Calculated properties

TiSnS2Se2 [Cm], As substituting for S (site 3 of 3), 1 in 12
functional: HSE06
DOS near EF (about ±0.4 eV): 0.207 states/eV per atom

Ce2 Si7 [No. 65]
functional: MACE-MPA-0 (machine-learned potential)
enthalpy of formation: -0.37 eV atom⁻¹